DFT results

Calculations on the Ba-In-Ga compound Ba3In2Ga3 in P63/mmc with r2SCAN meta-GGA yield a real permittivity ε′ at 633 nm of 5.8 and an imaginary part of the relative permittivity at 633 nm of 21.
Calculations on Ca2Ni3CuGe4 in P-4m2 with r2SCAN meta-GGA yield a real permittivity ε′ at 633 nm of -7.8 and an imaginary part of the relative permittivity at 633 nm of 11.
With r2SCAN meta-GGA, we obtain for the Ag-Au-Sn compound Ag4Au5Sn in P4/mmm a real permittivity ε′ at 633 nm of -18 and an imaginary part of the relative permittivity at 633 nm of 11.
With r2SCAN meta-GGA, we obtain for RaAl4 in I4/mmm a real permittivity ε′ at 633 nm of 6.7 and an imaginary part of the relative permittivity at 633 nm of 34.
Calculations on IrO2 in P42/mnm with r2SCAN meta-GGA yield a real permittivity ε′ at 633 nm of 0.37 and an imaginary part of the relative permittivity at 633 nm of 3.2.
With r2SCAN meta-GGA, we obtain for the Ni-Cu-Zn compound Ni5Cu5Zn2 in C2/m a real permittivity ε′ at 633 nm of -7.9 and an imaginary part of the relative permittivity at 633 nm of 18.
With r2SCAN meta-GGA, we obtain for Fe3Ir in P2/m a real permittivity ε′ at 633 nm of -6.1 and an imaginary part of the relative permittivity at 633 nm of 22.
With r2SCAN meta-GGA, we obtain for scandium silver germanide (Sc3Ag4Ge2) in P-62m a real permittivity ε′ at 633 nm of 6.5 and an imaginary part of the relative permittivity at 633 nm of 21.
Calculations on Ir2LaGeAs in P4/nmm with r2SCAN meta-GGA yield a real permittivity ε′ at 633 nm of 3.9 and an imaginary part of the relative permittivity at 633 nm of 15.
With r2SCAN+rVV10, we obtain for BiLa7Sb2N2 in I4/mmm a real permittivity ε′ at 633 nm of 3.7 and an imaginary part of the relative permittivity at 633 nm of 4.6.
Calculations on Ni4Zn3Sn in I4/mmm with r2SCAN meta-GGA yield a real permittivity ε′ at 633 nm of -5.8 and an imaginary part of the relative permittivity at 633 nm of 11.
Calculations on CsCl-type MgLi with r2SCAN meta-GGA yield a real permittivity ε′ at 633 nm of -19 and an imaginary part of the relative permittivity at 633 nm of 20.
Calculations on the Ti-Ru-Cu compound Ti2RuCu in P4/mmm with r2SCAN meta-GGA yield a real permittivity ε′ at 633 nm of 6.8 and an imaginary part of the relative permittivity at 633 nm of 21.
Calculations on the Ti-Nb-Mo compound Ti5Nb2Mo2 in C2/m with r2SCAN meta-GGA yield a real permittivity ε′ at 633 nm of -3.6 and an imaginary part of the relative permittivity at 633 nm of 23.
Calculations on the Ba-Zn-Al compound Ba2Zn2Al3 in C2/m with r2SCAN meta-GGA yield a real permittivity ε′ at 633 nm of 0.17 and an imaginary part of the relative permittivity at 633 nm of 14.
With r2SCAN meta-GGA, we obtain for Zr2Pd2AgAuIn2 in P-4m2 a real permittivity ε′ at 633 nm of 0.76 and an imaginary part of the relative permittivity at 633 nm of 12.